Compound	Space group	System	Functional	VBM depth below vacuum [eV]
LaSeO3F	P21/m	(001) surface, 13.4 Å film	DFT (PBEsol)	5.5
NaLuSe2	R-3m	(11-20) surface, 10.0 Å film	HSE12	5.4